Calculated properties

Task: estimate the HISS result for interstitial O near the interface of amorphous Al2O3 on amorphous InGaZn4O7 (4.4 Å into the amorphous Al2O3 from interface 1, bonded to 3 Al at charge +2, bonded to 4 Al at charge -2) (remark: one site in one model; includes a wider rearrangement of the stack; the defect moves or rebonds away from this site; not converged with the cell's size; its depth differs with its charge; the same calculation in HSE06 missed its lab check).
Answer: spacing of the (q/q−1) and (q+1/q) charge transition levels, U_eff = ε(q/q−1) − ε(q+1/q), at q = +1 0.42 eV